formula  case  theory  remark  result
scission of the Si-N bond of SiF3-NHSiH3 (a Si3N4 model cluster) by HF2⁻ in aqueous solution  3 additional explicit water molecules, 1 M etchant, associative pathway, not the lowest path found  LC-ωPBE-D3(BJ)/SMD//B3LYP-D4  this method missed its lab check; the vibrations don't confirm a saddle; ωB97M-V's Si-N barriers are far below those from measured etch rates  Gibbs free energy barrier at 25 °C (largest rise from the reactants or any preceding minimum) 33.4 kJ/mol
single gas-phase pair of neutral N and Nb atoms  lowest state found, impact parameter b = 0, vs. E_cm  scalar-relativistic ωB97M-V  not checked against measurements  distance of closest approach at 1 eV 1.268 Å; distance of closest approach at 3 eV 1.233 Å; distance of closest approach at 10 eV 1.146 Å; distance of closest approach at 30 eV 1.010 Å; distance of closest approach at 100 eV 0.820 Å; distance of closest approach at 300 eV 0.627 Å